First-principles data

| Crystal | Case | Method | Remark | Relative phase energy E − E(rutile) [meV per formula unit] |
|---|---|---|---|---|
| TiO2 (anatase, 8 f.u.) with Ti partially replaced by 2 Sc and 2 Sb | fully optimized lattice, most stable atomic arrangement found | DFT (PBEsol) | the same calculation in r2SCAN+rVV10 missed its lab check; these methods wrongly put other TiO2 phases below rutile | 12.0 |